Within ωB97M-V//ωB97X-D3(BJ), C$_2$H$_3$⁻ formation by electron attachment to gas-phase CH$_2$CHO with loss of a neutral oxygen atom (parent molecule: vinoxy radical) (remark: not checked against measurements) is found to have a thermodynamic energy threshold E$_{thr}$ at 0 K of 4.81 eV.
the gas-phase dissociative ionization e⁻ + Hdmpd → CH3C(CH)CH3⁺ (rearranged) + CH3CCH2 + 2 e⁻ (parent molecule: 2,4-dimethyl-1,3-pentadiene) was studied in r2SCAN-D4//ωB97X-D3(BJ), where its thermodynamic energy threshold E$_{thr}$ at 0 K equals 11.43 eV.